{"formula": "Ge₄STe₃", "sg": "No. 6", "case": "+2% uniaxial strain along [001], other dimensions held", "xc": "optB88-vdW", "calculated min. direct gap [eV]": 0.373}
{"formula": "In₂Al₂BAs₅", "sg": "No. 8", "case": "-2% biaxial strain in the (001) plane", "xc": "HSE06@PBE", "calculated min. direct gap [eV]": 1.092}